DFT results

Formula, Symmetry, System, Functional, Result
wurtzite AlN, P63mc, "B on Al's site next to a vacancy of Al, charge -2, spin 1/2, about C1 symmetry", DD-PBE0 on HSE06 geometries, sum of Al atomic spin populations 0.01 electrons; sum of B atomic spin populations -0.01 electrons; sum of N atomic spin populations 1.00 electrons
sapphire (aluminium oxide), -, "substitutional N impurity at the O site, q = 0, S = 1/2, approximately C2 symmetry", HSE06, sum of Al atomic spin populations 0.04 electrons; sum of N atomic spin populations 0.82 electrons; sum of O atomic spin populations 0.15 electrons